{"compound": "β-Si3N4(0001) with 6.0 NH2 and 6.0 NH per nm²", "system": "band of the antisymmetric N-H stretch of hydrogen-bonded NH2 bonded to Hf and Si (mixed with the N-H stretch of weakly hydrogen-bonded NH2 bonded to Hf and Si; one mode per cell) at the reacting site after the step N-H* + HfI4 → N-HfI3* + HI, 1.5 nm² cell", "method": "r2SCAN+rVV10", "remark": "not checked against measurements; the product may have lower forms", "infrared intensity (per cell, field normal to the surface) [km/mol]": 3.4}
{"compound": "Ru(0001) with a (2×2) O adlayer at quarter-monolayer coverage in hcp hollows", "system": "band of the symmetric C-H stretch of CH3 bonded to Al (one mode per cell) at the reacting site after the step AlMe3 → AlMe2* + Me*, cell covering 1.0 square nanometres", "method": "GGA-PBEsol", "remark": "not checked against measurements; the product may have lower forms", "infrared intensity (per cell, field normal to the surface) [km/mol]": 3.5}
{"compound": "bare Mo(110)", "system": "band of the bend of CH bonded to two C and Mo (mixed with the C-C stretch of CH bonded to two C and Mo; the higher in wavenumber of 2 such; one mode per cell) at the reacting site after the step RuCp2 → Ru(C5H5)* + C5H5*, 1.1 nm² cell", "method": "r2SCAN+rVV10", "remark": "not checked against measurements; the product may have lower forms", "infrared intensity (per cell, field normal to the surface) [km/mol]": 0.0}
{"compound": "(101)-oriented alpha-cristobalite SiO₂ with 4.9 Q3 Si-OH surface sites per nm²", "system": "band of the C-C stretch of CH3 bonded to C (one mode per cell) at the reacting site after the step O-MoCl4* + AlEt3 → O-MoEtCl3* + AlEt2Cl (earlier: MoCl5 binds at O-H and loses Cl as HCl), cell covering 1.6 square nanometres", "method": "rev-vdW-DF2", "remark": "not checked against measurements; the product may have lower forms", "infrared intensity (per cell, field normal to the surface) [km/mol]": 3.7}